First-principles data

When a neutral Fe-on-Pd antisite (site 3 of 3) in Pd3Fe (I4/mmm) (simulation box of 32 atoms) is calculated with PBEsol, the near-Fermi-level density of states (DOS, window half-width ≈ 0.4 eV) is 0.868 states/eV per atom, the spin polarization near EF is -44.53 %, the total spin moment ms of the cell is 36.06 μB and the maximum spin magnetic moment on a single atom is 3.308 μB.
When a neutral W-on-Ta antisite (next to 4 Mo, 4 Ta and 6 W) in ordered TaW1.5Mo1.5 (Pmm2) (simulation box of 32 atoms) is calculated with r2SCAN, the average outward displacement of the defect's nearest neighbors is -0.011 angstrom and the largest displacement of a host atom is 0.022 angstrom.
When TiLa3Sb5 (P63/mcm) is calculated with r2SCAN+rVV10, the near-Fermi-level density of states (DOS, window half-width ≈ 0.4 eV) is 0.312 states/eV per atom.
We ran r2SCAN+SOC on Ag incorporated on the Au sublattice (next to 6 Al) in Al5Au5Sr2 (Pmmm) (1 in every 10 substituted) and found that its near-Fermi-level density of states (DOS, window half-width ≈ 0.4 eV) is 0.354 states/eV per atom.
We ran optPBE-vdW on GaCsP (Immm) and found that its near-Fermi-level density of states (DOS, window half-width ≈ 0.4 eV) is 0.223 states/eV per atom.
When BaCuBi (I41md) is calculated with PBEsol, the elastic stiffness coefficient c33 is 95.77 GPa, the elastic stiffness coefficient c44 is 23.03 GPa, the VRH Poisson's ratio is 0.261, the polycrystalline P-wave velocity is 3.205 km s⁻¹, the aggregate shear-wave velocity VS is 1.822 km s⁻¹ and the elastic Debye temperature θD is 195.2 K.
When a Cs2Sb2Al2O7(10-10) slab (P-3m1) (d_slab = 9.9 Å) is calculated with r2SCAN, the conduction band minimum below the vacuum level is 2.7 eV.
When an IrRu2Si3(110) slab (P4/mmm) (d_slab = 10.4 Å) is calculated with HSE06, the near-Fermi-level density of states (DOS, window half-width ≈ 0.2 eV) is 0.216 states/eV per atom.